We ran PW6B95-D3(BJ)//ωB97X-D3(BJ) on the gas-phase reaction Al(CH3)3 + Si(NH2)4 → Al(NHSi(NH2)3)(CH3)2 + CH4 (second reactant: a molecular model of an amino group; surface modeled: silicon nitride) (remark: not checked against measurements; the new group bends back onto the metal, which a surface may not allow) and found that its enthalpy change of the reaction at 298 K is -165.0 kJ mol⁻¹.